First-principles data

Al2O3/Al0.25Ga0.75N(0001) interface with a nearby nitrogen vacancy, Al0.25Ga0.75N side of interface 2, the N-face (000-1) of Al0.25Ga0.75N facing Al2O3, 6.1 Å in, 4 Ga neighbours
functional: HSE06
remark: one site in one model
net spin moment (charge state +3): 0.00 μB
shortest distance across the vacancy, Ga-Ga (charge state +3): 3.91 Å